{"compound": "2H β-gallium monoselenide", "system": "neutral Ga_{Se}, 32-atom cell, Se-rich", "method": "MACE-MPA-0+D3(BJ) (machine-learned potential)", "energy of formation [eV]": 3.89}
{"compound": "Sc₂PBr₃", "space_group": "P4/mmm, no. 123", "system": "neutral V_{Br} (4-fold site), 24-atom cell, from the pure elements", "method": "GGA-PBE", "energy of formation [eV]": 3.61}